First-principles data

At the r2SCAN+rVV10 level, Ni2Te4I [R-3m, rhombohedral] shows an enthalpy of formation of -0.23 eV per atom.
At the r2SCAN+rVV10 level, full-Heusler Li2TlBi shows an enthalpy of formation of -0.41 eV per atom.